Within harmonic transition-state theory on rev-vdW-DF2, Al(CH3)3(a) + RhCl(CO)2(a) → Al(CH3)3Cl(a) + Rh(CO)2(a) on a Rh(100) surface (remark: this method missed its lab check on barriers; DFT didn't follow the whole path) is found to have a common logarithm of the rate constant of the forward reaction in s⁻¹ per site, at 200 °C and unit coverages of 4.8, a common logarithm of the rate constant of the forward reaction in s⁻¹ per site, at 300 °C and unit coverages of 6.7, a common logarithm of the rate constant of the forward reaction in s⁻¹ per site, at 400 °C and unit coverages of 8.1 and a base-10 logarithm of the per-site reverse rate constant in s⁻¹ at 300 °C and unit coverages of 13.1.
Within harmonic transition-state theory on r2SCAN+rVV10//rev-vdW-DF2, the reaction Ru(Me-amd)2(CO)2* → Ru(Me-amd)2(CO)* + CO* on Al-terminated RuAl(100) precovered with 1.9 Me-amd per nm² (1.61 nm² cell, Me-amd: N,N'-dimethylacetamidinate) (remark: the same calculation in rev-vdW-DF2 missed its lab check on clean surfaces' barriers; DFT didn't follow the whole path; may be too fast, as any rise to the separated fragments isn't counted) is found to have a lg(k_fwd/s⁻¹) at 200 °C of 6.4, a lg(k_fwd/s⁻¹) at 300 °C of 7.6 and a lg(k_fwd/s⁻¹) at 400 °C of 8.5.
Within harmonic transition-state theory on rev-vdW-DF2, the reaction CH3N(CH)CH2* → CH3N(CH)CH* + H* on Pt(111) (remark: this method missed its lab check on barriers) is found to have a lg(k_fwd/s⁻¹) at 200 °C of 7.0, a lg(k_fwd/s⁻¹) at 300 °C of 8.0, a lg(k_fwd/s⁻¹) at 400 °C of 8.8 and a base-10 logarithm of the per-site reverse rate constant in s⁻¹ at 300 °C and unit coverages of 7.0.
Within harmonic transition-state theory on r2SCAN+rVV10//rev-vdW-DF2, the reaction CH3Cl* → CH3* + Cl* on Mo/Si-terminated tetragonal MoSi2(110) (remark: the same calculation in rev-vdW-DF2 missed its lab check on barriers) is found to have a lg(k_fwd/s⁻¹) at 200 °C of 7.8, a lg(k_fwd/s⁻¹) at 300 °C of 8.9, a lg(k_fwd/s⁻¹) at 400 °C of 9.8, a base-10 logarithm of the per-site reverse rate constant in s⁻¹ at 300 °C and unit coverages of -1.2 and a log10 of the reactive sticking coefficient at 300 °C of -0.2.
the reaction SiH3N(CH3)2* → SiH2N(CH3)2* + H* on Co/Si-terminated CoSi(100) precovered with 1.9 (Cp) per nm² (1.56 nm² cell) was studied in harmonic transition-state theory on optB88-vdW//rev-vdW-DF2 (remark: the same calculation in rev-vdW-DF2 missed its lab check on clean surfaces' barriers; it may split as it lands; may be too fast, as any rise to the separated fragments isn't counted), where its lg(k_fwd/s⁻¹) at 200 °C equals 12.9, its lg(k_fwd/s⁻¹) at 300 °C equals 12.9 and its lg(k_fwd/s⁻¹) at 400 °C equals 13.0.
Within harmonic transition-state theory on rev-vdW-DF2, the reaction MoCp2Cl2* → Mo(cyclo[CCHCHCHCH])CpCl2* + H* on Mo(110) precovered with 11.4 H per nm² (1.75 nm² surface supercell) (remark: this method missed its lab check on clean surfaces' barriers; an adsorbed state may be short-lived; may be too fast, as any rise to the separated fragments isn't counted) is found to have a lg(k_fwd/s⁻¹) at 200 °C of 4.1, a lg(k_fwd/s⁻¹) at 300 °C of 5.7 and a lg(k_fwd/s⁻¹) at 400 °C of 6.8.
the reaction Al(CH3)2Cl* → Al(CH3)Cl* + CH3* on Al/Ni-terminated NiAl(110) precovered with 2.4 dmap per nm² (1.64 nm² cell, dmap: 1-dimethylamino-2-propoxide) was studied in harmonic transition-state theory on r2SCAN+rVV10//rev-vdW-DF2 (remark: the same calculation in rev-vdW-DF2 missed its lab check on clean surfaces' barriers; the layer has a lower arrangement that the search missed; the barrier may be too high, as the path starts above the reactants' lowest state; the layer rearranges into a higher form than its reference, and a lower one may exist; may be too fast, as any rise to the separated fragments isn't counted), where its lg(k_fwd/s⁻¹) at 200 °C equals 9.9, its lg(k_fwd/s⁻¹) at 300 °C equals 10.3 and its lg(k_fwd/s⁻¹) at 400 °C equals 10.6.
the splitting of surface-bound Al(CH3)2Cl into surface-bound Al(CH3)2 and Cl on the Al/Co-terminated (110) face of CoAl already carrying 6.6 CO adsorbates per square nanometer (0.91 nm² surface supercell) was studied in harmonic transition-state theory on optB88-vdW//rev-vdW-DF2 (remark: the same calculation in rev-vdW-DF2 missed its lab check on clean surfaces' barriers; may be too fast, as any rise to the separated fragments isn't counted), where its lg(k_fwd/s⁻¹) at 200 °C equals 5.4, its lg(k_fwd/s⁻¹) at 300 °C equals 6.7 and its lg(k_fwd/s⁻¹) at 400 °C equals 7.6.
Within harmonic transition-state theory on RPBE//rev-vdW-DF2, the reaction TiF4* + SiH3* → TiF3* + SiH3F* on Si/Ti-terminated C54-TiSi2(131) (axes a < b < c) is found to have a common logarithm of the rate constant of the forward reaction in s⁻¹ per site, at 200 °C and unit coverages of 0.6, a common logarithm of the rate constant of the forward reaction in s⁻¹ per site, at 300 °C and unit coverages of 2.8, a common logarithm of the rate constant of the forward reaction in s⁻¹ per site, at 400 °C and unit coverages of 4.4 and a base-10 logarithm of the per-site reverse rate constant in s⁻¹ at 300 °C and unit coverages of 4.4.
Within harmonic transition-state theory on r2SCAN+rVV10//rev-vdW-DF2, the reaction Al(C2H5)(acac)* → Al(acac)* + C2H5* on Al/Cu-terminated η2-CuAl(001) (axes b < c < a) (acac: acetylacetonate) (remark: the same calculation in rev-vdW-DF2 missed its lab check on barriers; the barrier may be too low, as DFT didn't follow the whole path; a much lower path may exist) is found to have a lg(k_fwd/s⁻¹) at 200 °C of -4.7, a lg(k_fwd/s⁻¹) at 300 °C of -1.4, a lg(k_fwd/s⁻¹) at 400 °C of 0.9 and a base-10 logarithm of the per-site reverse rate constant in s⁻¹ at 300 °C and unit coverages of 4.5.
the reaction W(cyclo[CCHCHCHCH])(Cp)* → W(Cp)* + cyclo[CCHCHCHCH]* on W(110) was studied in harmonic transition-state theory on rev-vdW-DF2 (remark: this method missed its lab check on barriers; an adsorbate's ring lies on the surface, and has nearly left its metal), where its lg(k_fwd/s⁻¹) at 200 °C equals 3.0, its lg(k_fwd/s⁻¹) at 300 °C equals 4.7 and its lg(k_fwd/s⁻¹) at 400 °C equals 6.0.
the HCOOH* → HCO* + OH* elementary step on iridium (111) with 3.1 acac ligands per square nanometre (1.61 nm² cell, acac: acetylacetonate) was studied in harmonic transition-state theory on RPBE//rev-vdW-DF2 (remark: the layer rearranges into a lower form than its reference; the layer has a lower arrangement that the search missed; counts from the reactant's rearranged layer; the top may be too high, as its layer is in a higher form than the reactant's; the search may have missed a lower arrangement of the layer), where its lg(k_fwd/s⁻¹) at 200 °C equals -13.5, its lg(k_fwd/s⁻¹) at 300 °C equals -9.3 and its lg(k_fwd/s⁻¹) at 400 °C equals -6.3.
the reaction Ti(CH3)Cp2* → TiCp2* + CH3* on Si-terminated TiSi(210) (axes b < c < a) was studied in harmonic transition-state theory on rev-vdW-DF2 (remark: this method missed its lab check on barriers; the surface itself rearranges; only an estimate, as no saddle converged), where its lg(k_fwd/s⁻¹) at 200 °C equals 5.4, its lg(k_fwd/s⁻¹) at 300 °C equals 6.7, its lg(k_fwd/s⁻¹) at 400 °C equals 7.6 and its base-10 logarithm of the per-site reverse rate constant in s⁻¹ at 300 °C and unit coverages equals 6.7.
Within harmonic transition-state theory on rev-vdW-DF2, dissociation of adsorbed SiH2SiH2 into 2 adsorbed SiH2 on the Si-terminated Mo3Si(110) surface precovered with 5.9 O per nm² (1.35 nm² surface supercell) (remark: this method missed its lab check on clean surfaces' barriers; an adsorbate has partly split; the saddle has no imaginary mode on a rigid slab; the layer rearranges into a higher form than its reference, and a lower one may exist) is found to have a lg(k_fwd/s⁻¹) at 200 °C of 9.0, a lg(k_fwd/s⁻¹) at 300 °C of 9.6 and a lg(k_fwd/s⁻¹) at 400 °C of 10.1.
Within harmonic transition-state theory on optB88-vdW//rev-vdW-DF2, the decomposition of HCOOH* to CHOH* + O* over Ru(10-15) in the presence of coadsorbed cyclopentadienyl (Cp) at 1.8 nm⁻² (1.69 nm² surface supercell) (remark: the same calculation in rev-vdW-DF2 missed its lab check on clean surfaces' barriers) is found to have a lg(k_fwd/s⁻¹) at 200 °C of 4.6, a lg(k_fwd/s⁻¹) at 300 °C of 6.0, a lg(k_fwd/s⁻¹) at 400 °C of 7.0 and a base-10 logarithm of the per-site reverse rate constant in s⁻¹ at 300 °C and unit coverages of -2.0.
the reaction C2H5* → C2H4* + H* on Al/Cu-terminated θ-CuAl2(101) was studied in harmonic transition-state theory on RPBE//rev-vdW-DF2, where its lg(k_fwd/s⁻¹) at 200 °C equals -1.3, its lg(k_fwd/s⁻¹) at 300 °C equals 1.1, its lg(k_fwd/s⁻¹) at 400 °C equals 2.9 and its base-10 logarithm of the per-site reverse rate constant in s⁻¹ at 300 °C and unit coverages equals 8.3.
Within harmonic transition-state theory on r2SCAN+rVV10//rev-vdW-DF2, SiHF2_ads → SiHF_ads + F_ads on silicon-terminated Mo5Si3(110) (remark: the same calculation in rev-vdW-DF2 missed its lab check on barriers) is found to have a lg(k_fwd/s⁻¹) at 200 °C of 0.5, a lg(k_fwd/s⁻¹) at 300 °C of 2.7, a lg(k_fwd/s⁻¹) at 400 °C of 4.3 and a base-10 logarithm of the per-site reverse rate constant in s⁻¹ at 300 °C and unit coverages of 8.5.
the reaction CH2CH* → CH2* + CH* on Si-terminated HfSi(210) (axes b < c < a) was studied in harmonic transition-state theory on rev-vdW-DF2 (remark: this method missed its lab check on barriers), where its lg(k_fwd/s⁻¹) at 200 °C equals -3.4, its lg(k_fwd/s⁻¹) at 300 °C equals -0.4, its lg(k_fwd/s⁻¹) at 400 °C equals 1.6 and its base-10 logarithm of the per-site reverse rate constant in s⁻¹ at 300 °C and unit coverages equals -1.3.
Within harmonic transition-state theory on r2SCAN+rVV10//rev-vdW-DF2, the reaction HfCp2Cl2* + H* → HfCp2Cl* + HCl* on Hf/N-terminated HfN(100) (remark: the same calculation in rev-vdW-DF2 missed its lab check on barriers; only an estimate, as no saddle converged; a reactant or product has no intact minimum) is found to have a common logarithm of the rate constant of the forward reaction in s⁻¹ per site, at 200 °C and unit coverages of -13.7, a common logarithm of the rate constant of the forward reaction in s⁻¹ per site, at 300 °C and unit coverages of -9.2 and a common logarithm of the rate constant of the forward reaction in s⁻¹ per site, at 400 °C and unit coverages of -6.0.
the reaction SiH4* → SiH3* + H* on Si-terminated CoSi2(111) precovered with 3.4 acac per nm² (1.49 nm² cell, acac: acetylacetonate) was studied in harmonic transition-state theory on rev-vdW-DF2 (remark: this method missed its lab check on clean surfaces' barriers; the surface itself rearranges; the layer rearranges into a lower form than its reference; the layer has a lower arrangement that the search missed; counts from the reactant's rearranged layer; the top may be too high, as its layer is in a higher form than the reactant's), where its lg(k_fwd/s⁻¹) at 200 °C equals -5.0, its lg(k_fwd/s⁻¹) at 300 °C equals -2.4 and its lg(k_fwd/s⁻¹) at 400 °C equals -0.6.
Within harmonic transition-state theory on optB88-vdW//rev-vdW-DF2, scission of Si3H8* into SiH3SiH2* and SiH3* on Si-terminated WSi2 (112) in its tetragonal form, precovered with 9.6 CO per nm² (1.24 nm² surface supercell) (remark: the same calculation in rev-vdW-DF2 missed its lab check on clean surfaces' barriers; the surface itself rearranges; the layer rearranges into a lower form than its reference; the layer has a lower arrangement that the search missed; counts from the reactant's rearranged layer; the search may have missed a lower arrangement of the layer; may include a further rebuilding of the surface; the layer is metastable; a lower path may have been missed; no saddle, and the path may rise further) is found to have a lg(k_fwd/s⁻¹) at 200 °C of -15.3, a lg(k_fwd/s⁻¹) at 300 °C of -10.3 and a lg(k_fwd/s⁻¹) at 400 °C of -6.7.
Within harmonic transition-state theory on r2SCAN+rVV10//rev-vdW-DF2, the reaction CH3NH* → CH3N* + H* on Al-terminated D023-ZrAl3(110) (remark: the same calculation in rev-vdW-DF2 missed its lab check on barriers) is found to have a lg(k_fwd/s⁻¹) at 200 °C of -1.0, a lg(k_fwd/s⁻¹) at 300 °C of 1.5, a lg(k_fwd/s⁻¹) at 400 °C of 3.2 and a base-10 logarithm of the per-site reverse rate constant in s⁻¹ at 300 °C and unit coverages of 2.9.
Within harmonic transition-state theory on r2SCAN+rVV10//rev-vdW-DF2, the reaction Al(Me-amd)I* → Al(Me-amd)* + I* on Al-terminated Ni2Al3(10-11) (Me-amd: N,N'-dimethylacetamidinate) (remark: the same calculation in rev-vdW-DF2 missed its lab check on barriers) is found to have a lg(k_fwd/s⁻¹) at 200 °C of 7.2, a lg(k_fwd/s⁻¹) at 300 °C of 8.1, a lg(k_fwd/s⁻¹) at 400 °C of 8.8 and a base-10 logarithm of the per-site reverse rate constant in s⁻¹ at 300 °C and unit coverages of 8.2.
Within harmonic transition-state theory on optB88-vdW//rev-vdW-DF2, the reaction SiHF2* → SiF2* + H* on Si-terminated ZrSi2(021) (axes c < a < b) (remark: the same calculation in rev-vdW-DF2 missed its lab check on barriers) is found to have a lg(k_fwd/s⁻¹) at 200 °C of 6.4, a lg(k_fwd/s⁻¹) at 300 °C of 7.5, a lg(k_fwd/s⁻¹) at 400 °C of 8.3 and a base-10 logarithm of the per-site reverse rate constant in s⁻¹ at 300 °C and unit coverages of 4.4.
Si2Cl6* ⟶ SiCl2SiCl3* + Cl* on a 15.8 nm⁻² Si-precovered, Si-terminated PtSi(011) surface (b < a < c) (1.58 nm² surface supercell) was studied in harmonic transition-state theory on r2SCAN+rVV10//rev-vdW-DF2 (remark: the same calculation in rev-vdW-DF2 missed its lab check on clean surfaces' barriers; the search may have missed a lower arrangement of the layer; DFT didn't follow the whole path; may be too fast, as any rise to the separated fragments isn't counted), where its lg(k_fwd/s⁻¹) at 200 °C equals 6.2, its lg(k_fwd/s⁻¹) at 300 °C equals 7.3, its lg(k_fwd/s⁻¹) at 400 °C equals 8.0 and its log10 of the reactive sticking coefficient at 300 °C equals -4.9.
the reaction SiCl4* → SiCl3* + Cl* on Si-terminated NiSi2(111) precovered with 8.7 Cl per nm² (1.15 nm² surface supercell) was studied in harmonic transition-state theory on r2SCAN+rVV10//rev-vdW-DF2 (remark: the same calculation in rev-vdW-DF2 missed its lab check on clean surfaces' barriers; the surface itself rearranges; the barrier may be too high, as the path starts above the reactants' lowest state; the layer rearranges into a higher form than its reference, and a lower one may exist; the barrier may be too low, as DFT didn't follow the whole path; may be too fast, as any rise to the separated fragments isn't counted), where its lg(k_fwd/s⁻¹) at 200 °C equals -22.7, its lg(k_fwd/s⁻¹) at 300 °C equals -16.5 and its lg(k_fwd/s⁻¹) at 400 °C equals -12.1.
Within harmonic transition-state theory on r2SCAN+rVV10//rev-vdW-DF2, the reaction Ni(iPr-amd)2* → Ni(iPr-amd)* + iPr-amd* on Ni/Si-terminated NiSi(111) precovered with 2.6 H per nm² (1.54 nm² cell, iPr-amd: N,N'-diisopropylacetamidinate) (remark: the same calculation in rev-vdW-DF2 missed its lab check on clean surfaces' barriers; the layer rearranges into a higher form than its reference, and a lower one may exist; may be too fast, as any rise to the separated fragments isn't counted) is found to have a lg(k_fwd/s⁻¹) at 200 °C of 11.4, a lg(k_fwd/s⁻¹) at 300 °C of 11.6, a lg(k_fwd/s⁻¹) at 400 °C of 11.8 and a log₁₀ of the reaction probability per gas-surface collision at 300 °C, without blocking by the layer of 0.0.